Computed values

TaMoN [P4/nmm, No. 129], F substitutional on N, on 1 of 8 sublattice sites / DFT (LDA) / density of states N(E) averaged over approximately EF ± 0.4 eV: 0.350 states/eV per atom
ordered Ga0.75Al0.25N [P-43m, No. 215], neutral vacancy on the Ga sublattice, 32-site supercell / DFT-PBE / average nearest-neighbor outward relaxation at the defect site: 0.191 Å / maximum displacement of a host atom from its unrelaxed position: 0.191 Å
ordered AlSb0.25As0.75 [P-43m, No. 215] / DFT-PBE / unit cell dimension a: 5.859 Å
VWGe2Si2 [P4/mmm], (110) surface, 4.6 Å film / DFT-r2SCAN / density of states N(E) averaged over approximately EF ± 0.2 eV: 0.678 states/eV per atom
FeSb [P63/mmc], (10-10) surface, 6.8 Å film / DFT-PBEsol (remark: doubtful) / magnetic moment per atom: 0.8 Bohr magnetons per atom
La3Y3Nb2O14 [C2, No. 5] / DFT (LDA) (remark: doubtful: the cell and its end members may not have kept one structure) / La3NbO7–Y3NbO7 mixing energy (Cmcm endmembers as reference): 4.463 meV/atom
Al5GaP2As4 [Cm, No. 8] / GFN1-xTB (tight binding) / longitudinal sound speed in the polycrystalline material: 5.511 km/s / S-wave velocity of the polycrystalline material: 2.968 km/s / elastic-constant Debye temperature TD: 353.4 K
NiO [R-3m, No. 166], Sb substitutional on Ni, on 1 of 14 sublattice sites / DFT-PBEsol (remark: doubtful: the moment doesn't fit the electron count, so bands are partly filled on this k-mesh) / total spin moment per cell: 1.434 μ_B / largest local spin magnetic moment μ_spin: 1.268 μ_B